Calculated properties

With r2SCAN+rVV10, we obtain for one Xe atom in TiSi2O6 glass (site of lowest insertion energy in one supercell, nearest atom of the unperturbed glass 3.06 Å from its center, tightest contact Xe–O 3.22 Å, thermal motion neglected) (remark: a learned potential made the glass) a net charge on the Xe atom by Bader partitioning of 0.04 e, a largest atomic displacement u_max (glass atoms only) of 0.17 angstrom and a glass deformation energy E_def of 0.05 eV.
Calculations on one Xe atom in ordinary-density a-SiO2 constructed with a bond-switching algorithm (site of lowest insertion energy in one supercell, nearest atom of the unperturbed glass 3.67 Å from its center, tightest contact Xe–O 3.69 Å, thermal motion neglected) with r2SCAN+rVV10 (remark: the glass is a bond-switching model) yield a net charge on the Xe atom by Bader partitioning of 0.03 e, a largest atomic displacement u_max (glass atoms only) of 0.04 angstrom and a glass deformation energy E_def of 0.00 eV.
Calculations on one Xe atom in hydrogenated amorphous silicon, with 10% H (modelled as H12Si108) (at one cell's bottleneck, in a ring of 12 Si atoms, centred 2.44 Å from the nearest atom of the undisturbed glass, closest contact Xe to Si 2.78 Å, at the transition state) with r2SCAN+rVV10 (remark: a learned potential made the glass; one of the path's saddles is unconfirmed, so the barrier may be too low; a lower path may be missing) yield a net charge on the Xe atom by Bader partitioning of -0.08 e, a largest atomic displacement u_max (glass atoms only) of 0.47 angstrom and a glass deformation energy E_def of 1.90 eV.